Calculated properties

LAK on r2SCAN geometries run on amorphous InGaZnO4 of low density (5.24 g/cm³), Zn atom (bonded to 4 O; 3.54 Å from the defect) at interstitial H (charge +1; as a hydroxyl; nearest metals Ga at 2.3 Å, Zn at 2.6 Å, Zn at 2.8 Å, Ga at 3.3 Å and In at 3.5 Å) (remark: such values missed their lab check; a learned potential made the glass) finished: QCC C_Q for Zn-67 = -17.4 MHz
DFT (r2SCAN) run on Mn at the Σ7 (21-30)[0001] symmetric tilt grain boundary in hcp Ru, one solute atom per 0.61 nm² (remark: not checked against measurements; the host has moments that may be an artifact) finished: ΔE_seg,FS from substitutional bulk Ru, solute in as-cleaved position, negative if bound = -1.00 eV
r2SCAN+rVV10 run on α-quartz SiO2(0001) with 9.7 geminal silanols per nm², C atom (in C8H26N4Sn; bonded to 3 H and N; one of 8 alike) of reacted Sn(NMe2)4 (turned into C8H26N4Sn (with H2 from the slab, on O)), coverage 0.70 per nm² (remark: other products may be lower) finished: bonded C–H distance = 1.09 Å, bonded C–N distance = 1.48 Å, z coordinate relative to the highest non-hydrogen atom of the slab without adsorbate = 1.9 Å
hybrid DFT (HSE06) run on monoclinic HfO2 (space group P21/c), Co on Hf's site, net spin 3 μB at charge +2 and 2 μB at charge +1, in a metastable form at charge +2 (remark: the same atoms are lower as another defect; the spin is unsure; such energies were too low in their lab check) finished: vertical emission energy for radiative electron capture at charge state +2 = 4.33 eV
optB88-vdW//rev-vdW-DF2 run on loss of one H atom from adsorbed CH3CCH to the Mo(321) surface, leaving CH3CC* and H* (remark: the same calculation in rev-vdW-DF2 missed its lab check) finished: transition-state energy relative to the adsorbed reactant = 0.74 eV, E_TS − E(gas-phase reactant) = -2.85 eV
r2SCAN+rVV10 run on Si(110) surface with each topmost Si atom capped by one hydrogen atom, PH3 adsorbed, in-plane cell area 1.25 nm² finished: d(P_ads–H_surf), shortest = 3.00 Å
hybrid DFT (HSE06) run on 4H-SiC, substitutional Au on the C site (AuC), at the 2b Wyckoff position with 4 Si nearest neighbours, average distance 1.88 Å finished: Au–Si nearest-neighbour bond length for charge +3 = 2.31 Å, Au off-site displacement, q = +3 = 0.01 Å, Au–Si nearest-neighbour bond length for charge +2 = 2.28 Å, Au off-site displacement, q = +2 = 0.13 Å, Au–Si nearest-neighbour bond length for charge +1 = 2.24 Å, Au off-site displacement, q = +1 = 0.19 Å